4H-carborundum, C-site B neighboring Si-site vanadium, 4H polytype, charge -1, spin 1/2, on the quasi-cubic site of C and the quasi-cubic site of Si, about Cs symmetry, nucleus: Si with 4 C at 1.86 to 1.90 Å, 3.0 Å from the atom with the most spin, mean of 2 alike; HSE06 (remark: a mean over unlike nuclei or directions; sensitive to the k-mesh; the isotropic part lacks core polarization); principal ²⁹Si hyperfine value (smallest in size): -26.0 MHz; principal ²⁹Si hyperfine value (middle in size): -26.7 MHz; principal ²⁹Si hyperfine value (largest in size): -29.9 MHz